| formula | functional | remark | breaking Hf-C bond distance at the TS [angstrom] | C–H distance in the transition state, forming bond [angstrom] | abs(ν_imag) at the TS, rigid slab [1/cm] | Bader charge on the adsorbate in the transition state (net) [e] | zero-point energy contribution to the forward activation barrier [eV] |
|---|---|---|---|---|---|---|---|
| reaction of adsorbed Hf(CH3) with adsorbed H to give adsorbed Hf and adsorbed CH4 on the Hf/N-terminated (100) surface of HfN | rev-vdW-DF2 | the saddle is only one stage's, and another may be higher; DFT didn't follow the whole path | 2.30 | 1.41 | 1102 | 0.17 | 0.02 |